Compound  Space group  measured  Theory  Result
trigonal ErRh3Zn2  P-3m1  -  r2SCAN  shear modulus 59 GPa; Young's modulus 158 GPa
cubic Ga3AlP4  P-43m  -  r2SCAN  electronic permittivity by r2SCAN 8.84
monoclinic CaMg3Si4O12  C2  -  G₀W₀@r2SCAN  theoretical least direct gap by G0W0 with spin-orbit coupling 8.30 eV; theoretical excess of the least direct gap over the band gap by G0W0 with spin-orbit coupling 0.00 eV
Si2Te3  P-31m  Si2Te3 (P-31c): formation enthalpy -18.3 kcal/mol (mass spectrometry of vapour)  r2SCAN+rVV10  energy of formation 0.00 eV per atom